Within r2SCAN molecular dynamics, the recoil ejection of GeHSiF3 from the surface of H/Si0.5Ge0.5(100)-(2×1) (1 H per dimer atom) + HF (3.3 nm⁻²) (kick along the outward normal to the group GeHSiF3 as a whole, which has 2 Ge-Ge bonds to the surface and whose Ge lies 3.13 Å below the highest atom, 1.22 nm² cell at 0 K, one trajectory after a recoil of 6.279 eV) is found to have a max. GeHSiF3 restoring force of 2.99 eV/Å, a Δz(GeHSiF3) at peak force of 1.03 angstrom, an off-normal angle of the GeHSiF3 trajectory as it gets clear of the surface of 12 °, an E_trans,∥(GeHSiF3) on clearing the surface of 0.01 eV, an internal kinetic energy of GeHSiF3 at the moment of escape of 0.83 eV and a slab kinetic energy as GeHSiF3 clears the surface of 0.65 eV.